{"compound": "(Ga, Nb) co-doped BaTiO3 perovskite (1 Ga and 1 Nb on Ti sites per 8 f.u.)", "system": "single-domain Cm phase, lowest-energy configuration sampled, clamped at its stress-free lattice, 0 K, pseudocubic axes ordered a ≤ b ≤ c", "method": "DFT-LDA", "remark": "the same calculation in r2SCAN+rVV10 missed its lab check; the cell is polar, so this may be a frozen ferroelectric's response", "avg. static dielectric constant κ": 88.5, "zero-frequency relative permittivity along a": 101, "static εr along b": 101, "c-axis static dielectric constant": 62.5}